formula, space group, experiment, method, remark, calculated VBM–CBM gap [eV]
lithium iron sulfate fluoride, No. 2, -, r²SCANh, -, 2.88
LaNdAcMnPO₃Te, No. 166, -, DFT-HSE06, 4f levels left out, 1.51
magnesium metasilicate, No. 2, "MgSiO3 (enstatite, Pbca): band gap 8.8 eV (300 K, normal-incidence specular reflectance)", DFT-HSE06, -, 6.60
MnZn₂As₂, No. 164, -, DFT-r2SCAN, -, 0.00